ωB97M-V//ωB97X-D3(BJ) gives gaseous IrCl(PF3) (name: chloro(trifluorophosphine)iridium) an Ir 5d contribution to the orbital occupied by the extra electron at the optimized anion geometry of 52 %, an Ir 6s contribution to the orbital occupied by the extra electron at the optimized anion geometry of 43 % and a root-mean-square radius of the excess electron's orbital at the optimized anion geometry of 1.5 angstrom.
ωB97M-V//ωB97X-D3(BJ) predicts that gaseous AlCl(AsH3) (name: (arsine)chloroaluminium) has an Al 3p contribution to the orbital occupied by the extra electron at the optimized anion geometry of 67 %, a H 1s contribution to the orbital occupied by the extra electron at the optimized anion geometry of 12 %, an As 4p contribution to the orbital occupied by the extra electron at the optimized anion geometry of 9 %, an excess-electron orbital weight outside the occupied free-atom shells (relaxed anion) of 7 % and a root-mean-square radius of the excess electron's orbital at the optimized anion geometry of 2.6 angstrom.
HSE06 predicts that Mg2Ir5AlB2 [P4/mbm] (r2SCAN structure) has a (ρ₀λ)_a, constant mean free path of 24.2 ×10⁻¹⁶ Ω m², a (ρ₀λ)_c, constant mean free path of 11.2 ×10⁻¹⁶ Ω m² and a resistivity-mean free path product ρλ in the constant-λ approximation (from the orientationally averaged conductivity) of 17.4 ×10⁻¹⁶ Ω m².
r²SCAN gives an O atom (bonded to 1 Ga and 2 Zn; 3.14 Å from the defect) at an O vacancy (charge +2; the missing O was bonded to 1 In, 1 Ga and 1 Zn; nearest metals Zn at 2.4 Å, In at 2.5 Å, Ga at 2.8 Å, Zn at 3.1 Å and Zn at 3.3 Å) in amorphous In-Ga-Zn-O (In:Ga:Zn = 1:3:2) (remark: not checked against measurements; a learned potential made the glass; without the cell's charged background, about 0.2 eV higher per unit of positive charge; with the core hole its sign may differ) an initial-state chemical shift of the O 1s binding energy from its mean in the defect-free film of -0.04 eV and an initial-state contribution to the O 1s binding energy shift, referenced to the same atom with no defect present of -0.32 eV.